Within r2SCAN, MoTa (#221) is found to have an intrinsic resistivity at 300 K of 4.7 μΩ·cm.
Within LDA, HgMgS2 (R3m) is found to have an electron effective mass of 0.09 m_0.